{"compound": "amorphous SiO2 with 4.1 OH per nm²", "system": "etch step (*O)SiF3 + HF(g) + NH3(g) → *OH + NH3(g) + SiF4(g) (HF breaking the last Si-O back bond, with NH3 as the proton's relay; once the site has reacted with 2 HF), at a site where one Si atom starts bonded to F at 1.57, F at 1.57, F at 1.57, O at 1.59 Å, 1.45 nm² cell", "method": "ωB97M-V//r²SCAN+rVV10 with a CCSD(T) cluster correction", "remark": "r2SCAN+rVV10 missed its lab check on barriers; a higher saddle may lie on the way; a lower path may exist; one patch of a glass that a learned potential made; one site of one small amorphous model; the saddle covers only a later part of the step; the saddle may be that of another motion; the surface is metastable, as it has a lower form", "energy barrier from the start of the reaction path [eV]": 0.87, "overall barrier height with desorption, max(Ej − Ei) for state j after state i [eV]": 1.62}